Computed values

1. rock-salt InN(110) slab, 16.5 Å thick: MACE-MPA-0 (machine-learned potential) surface energy per unit area 1.40 J/m2
2. Au(100) slab (I4/mmm, No. 139), 8.5 Å thick: RPBE (remark: doubtful: it includes the strain energy of another functional's geometry) surface energy per unit area 0.61 J/m2 [experiment: Au (Fm-3m): mean surface energy = 1.37 J/m² (in ultra high vacuum or helium)]
3. GaAlP2(100) slab (P-4m2, No. 115), 17.5 Å thick: DFT-PBE surface energy per unit area 0.83 J/m2
4. FeCoB2(010) slab (Pmc21, No. 26), 7.8 Å thick: MACE-MPA-0 (machine-learned potential) surface energy per unit area 2.95 J/m2
5. SrPd2Ge2(100) slab (I4/mmm, No. 139), 6.5 Å thick: DFT-r2SCAN (remark: doubtful: it includes the strain energy of another functional's geometry) surface energy per unit area 0.98 J/m2
6. Ta2NbGe3Si3(001) slab (C2, No. 5), 20.1 Å thick: DFT (LDA) (remark: doubtful: it includes the strain energy of another functional's geometry) surface energy per unit area 2.46 J/m2
7. RbAuO2(100) slab (Cmcm, No. 63), 4.7 Å thick: DFT-PBEsol surface energy per unit area 0.16 J/m2
8. gamma-TiAl(110) slab, 10.0 Å thick: PET-MAD-S 1.6 (machine-learned potential) surface energy per unit area 1.91 J/m2
9. LiBeAs(001) slab (P4/nmm, No. 129), 6.1 Å thick: DFT-PBEsol (remark: doubtful: it includes the strain energy of another functional's geometry) surface energy per unit area 0.36 J/m2
10. KCaCO3F(11-20) slab (P-6m2, No. 187), 12.9 Å thick: DFT-PBE surface energy per unit area 0.42 J/m2
11. In2PSb(11-20) slab (P3m1, No. 156), 8.9 Å thick: PET-OMat-S (machine-learned potential) surface energy per unit area 0.30 J/m2
12. Cd2ZnSe3(100) slab (I-4m2, No. 119), 8.5 Å thick: DFT-PBE surface energy per unit area 0.27 J/m2
13. wurtzite BN(11-20) slab, 5.1 Å thick: PET-OMat-S (machine-learned potential) surface energy per unit area 2.18 J/m2
14. hexagonal close-packed Zn(0001) slab, 21.6 Å thick: DFT-r2SCAN (remark: doubtful: it includes the strain energy of another functional's geometry) surface energy per unit area 0.43 J/m2 [experiment: surface energy = 0.575 J/m² (hcp, single crystal, (0001) face, cleavage)]
15. MgZn3O4(010) slab (Cm, No. 8), 6.5 Å thick: DFT-PBEsol surface energy per unit area 1.13 J/m2
16. MnP-type PdGe (Pnma), (010) surface, 3.6 Å film: PET-OMat-S (machine-learned potential) surface energy per unit area 0.78 J/m2